PBE0-D3(BJ) predicts that the gas-phase reaction BBr3 + H2O → BBr2(OH) + HBr (remark: not checked against measurements; the barrier from the reactants' complex may be much higher) has an activation enthalpy at 298 K (one step, from separated reactants) of 18.8 kJ/mol and an activation entropy at 298 K and 1 bar (one step, from separated reactants) of -138 J/(mol K). CCSD(T)//PBE0-D3(BJ) gives the gas-phase reaction Mg(NiPr2)2 → MgH(NiPr2) + iPrN=CMe2 (remark: not checked against measurements; the saddle lies below the separated products) an activation enthalpy at 298 K (one step) of 120.9 kJ/mol. ωB97M-V//ωB97X-D3(BJ) gives the gas-phase reaction Mo(CO)5 + Si(OH)(OSiH3)3 → MoH(OSi(OSiH3)3)(CO)5 (second reactant: a molecular model of a lone silanol; surface modeled: silica) (remark: not checked against measurements) an activation enthalpy at 298 K (from separated reactants, singlet path) of 61.2 kJ/mol. ωB97M-V//PBE0-D3(BJ) gives the gas-phase reaction GaH2(iBu) → GaH + isobutane (remark: not checked against measurements) an activation enthalpy at 298 K (one step) of 269.0 kJ/mol, a Gibbs energy of activation at 298 K and 1 bar (one step) of 267 kJ/mol, a Gibbs energy of activation at 500 K and 1 bar (one step) of 267 kJ/mol and a Gibbs energy of activation at 700 K and 1 bar (one step) of 266 kJ/mol. CCSD(T)//PBE0-D3(BJ) predicts that the gas-phase reaction IrCl(CO)2 + NH3 → Ir(NH2)(CO)2 + HCl (remark: not checked against measurements; the saddle lies below the separated products; a lower saddle may have been missed; the barrier from the reactants' complex may be much higher) has an activation enthalpy at 298 K (one step, from separated reactants) of 47.0 kJ/mol. r²SCAN-D4//PBE0-D3(BJ) gives the gas-phase reaction TaCl5 + H2O → TaCl4(OH) + HCl (remark: not checked against measurements; the barrier from the reactants' complex may be much higher) an activation enthalpy at 298 K (one step, from separated reactants) of -3.6 kJ/mol. ωB97M-V//PBE0-D3(BJ) gives the gas-phase reaction GaH2Cl → GaH + HCl (remark: not checked against measurements) an activation enthalpy at 298 K (one step) of 225.3 kJ/mol, a Gibbs energy of activation at 298 K and 1 bar (one step) of 222 kJ/mol, a Gibbs energy of activation at 500 K and 1 bar (one step) of 220 kJ/mol and a Gibbs energy of activation at 700 K and 1 bar (one step) of 218 kJ/mol. PW6B95-D3(BJ)//ωB97X-D3(BJ) predicts that the formation of MoO2(N(CH3)2)F and SiH3F from MoO2F2 and SiH3N(CH3)2 in the gas phase (remark: not checked against measurements) has an activation enthalpy at 298 K (from separated reactants, singlet path) of -31.0 kJ/mol. ωB97M(2)//PBE0-D3(BJ) gives the gas-phase reaction BiH3 → BiH + H2 (remark: not checked against measurements; the products need a change of spin) an activation enthalpy at 298 K (one step) of 105.9 kJ/mol. PBE0-D3(BJ)//ωB97X-D3(BJ) predicts that the gas-phase formation of Nb(HCOO)Br4 and HBr from NbBr5 and HCOOH by protonolysis (remark: the same calculation in ωB97M-V missed its lab check on activation energies) has an activation enthalpy at 298 K (from separated reactants, singlet path) of 10.5 kJ/mol. ωB97M-V//PBE0-D3(BJ) gives the gas-phase reaction AlMe2(NMe2) → AlHMe2 + MeN=CH2 (remark: not checked against measurements; the saddle lies below the separated products) an activation enthalpy at 298 K (one step) of 163.6 kJ/mol, a Gibbs energy of activation at 298 K and 1 bar (one step) of 165 kJ/mol, a Gibbs energy of activation at 500 K and 1 bar (one step) of 164 kJ/mol and a Gibbs energy of activation at 700 K and 1 bar (one step) of 164 kJ/mol. ωB97M-V//ωB97X-D3(BJ) gives the gas-phase reaction Si(CH3)3(N(CH3)2) + Si(OH)(OSiH3)3 → Si(CH3)3(OSi(OSiH3)3) + HN(CH3)2 (second reactant: a molecular model of a lone silanol; surface modeled: silica) (remark: not checked against measurements) an activation enthalpy at 298 K (from separated reactants, singlet path) of 15.7 kJ/mol. CCSD(T)//PBE0-D3(BJ) gives the gas-phase reaction Rh(Me-amd)(C2H4)2 + NH3 → Rh(NH2)(C2H4)2 + HMe-amd (Me-amd: N,N'-dimethylacetamidinato) (remark: not checked against measurements; the saddle lies below the separated products; the barrier from the reactants' complex may be much higher) an activation enthalpy at 298 K (one step, from separated reactants) of 3.2 kJ/mol. r²SCAN-D4//PBE0-D3(BJ) predicts that the gas-phase reaction Si(NEtMe)(OMe)3 → Si(NHMe)(OMe)3 + C2H4 (remark: not checked against measurements) has an activation enthalpy at 298 K (one step) of 277.0 kJ/mol. ωB97M(2)//PBE0-D3(BJ) gives the gas-phase reaction VH4 + NH3 → VH3(NH2) + H2 (remark: not checked against measurements; the reactants first form a complex; the barrier from the reactants' complex may be much higher) an activation enthalpy at 298 K (one step, from separated reactants) of -61.1 kJ/mol. PBE0-D3(BJ) gives the gas-phase reaction SnCl3(NHtBu) → SnCl3(NH2) + Me2C=CH2 (remark: not checked against measurements) an activation enthalpy at 298 K (one step) of 256.3 kJ/mol and an activation entropy at 298 K and 1 bar (one step) of 16 J/(mol K).